Calculated properties

| Crystal | Symmetry | Case | expt. | Theory | Result |
|---|---|---|---|---|---|
| tetragonal BiOBr | P4/nmm | - | a = 3.926, c = 8.103 Å (PbFCl type, 298 K), density = 8.08 g/cm³ (288 K) | PBE+D3(BJ) | lattice parameter a 3.936 Å; unit-cell parameter c 8.110 Å; density 8.057 g/cm^3; average nearest-neighbor distance ⟨d_NN⟩ 2.620 Å; mean nearest-neighbour (NN) distance of bismuth for a coordination number of 4 2.339 Å |
| InGaN2 | P3m1 | S substituting for N (next to 1 Ga and 3 In), under +1% of biaxial strain in the (0001) plane (on the ordered crystal's own axes), 1 in 18 | - | DFT (PBEsol) | lattice parameter a 3.388 Å; unit-cell parameter c 5.576 Å; doped-site bond distance d_avg, averaged over the 4 nearest neighbours 2.383 Å; relative variation of the volume per atom 2.194 % |
| zinc-blende carborundum | - | C-site P, 1 out of 16 | - | DFT (PBEsol) | lattice parameter a 4.408 Å; doped-site bond distance d_avg, averaged over the 4 nearest neighbours 2.170 Å; relative variation of the volume per atom 3.434 % |
| MoNb2TiN4 | P-6m2 | - | - | DFT (PBE) | lattice parameter a 2.901 Å; unit-cell parameter c 11.43 Å; density 7.684 g/cm^3; average nearest-neighbor distance ⟨d_NN⟩ 2.170 Å; shortest nearest-neighbor distance 2.151 Å |
| PtTi7Si8 | Pm | - | - | DFT (PBE) | lattice parameter a 6.487 Å; length of lattice vector b 3.688 Å; unit-cell parameter c 9.967 Å |
| Sn2SO3 | R-3m | - | - | r2SCAN meta-GGA | lattice parameter a 6.727 Å; unit-cell parameter c 15.20 Å; density 5.309 g/cm^3; average nearest-neighbor distance ⟨d_NN⟩ 2.178 Å; mean nearest-neighbour (NN) distance of sulfur for a coordination number of 3 2.531 Å |
| B2 AlPt | - | - | AlPt (P213): density = 12.8 g/cm³ (X-ray) | DFT (PBEsol) | lattice parameter a 3.057 Å; density 12.90 g/cm^3; average nearest-neighbor distance ⟨d_NN⟩ 2.648 Å; shortest nearest-neighbor distance 2.648 Å |
| ordered AlAs0.5Sb0.5 | R3m | Al-site Cd (next to 3 As and 1 Sb), 1 out of 14 | - | DFT-LDA | lattice parameter a 4.139 Å; unit-cell parameter c 20.61 Å; doped-site bond distance d_avg, averaged over the 4 nearest neighbours 2.646 Å; relative variation of the volume per atom 0.731 % |
| ordered Ge1.5Si1.5N4 | R-3m | - | - | DFT (PBE) | lattice parameter a 5.695 Å; unit-cell parameter c 13.95 Å |
| GaFe3 | P4/mmm | Ga-site Al, biaxial ε_∥ = -0.75% on (001), doping level 1/8 | - | DFT (PBEsol) | lattice parameter a 3.591 Å; unit-cell parameter c 3.609 Å; doped-site bond distance d_avg, averaged over the 12 nearest neighbours 2.544 Å; relative variation of the volume per atom 0.022 % |
| alpha-tellurium(IV) oxide | - | O-site P, 1 out of 16 | - | DFT (PBE) | lattice parameter a 5.082 Å; unit-cell parameter c 7.769 Å; average nearest-neighbor distance at the doped site 2.484 Å; relative variation of the volume per atom 6.101 % |
| Nb2Ta2CN3 | P3m1 | - | - | DFT (PBE) | lattice parameter a 2.980 Å; unit-cell parameter c 11.53 Å |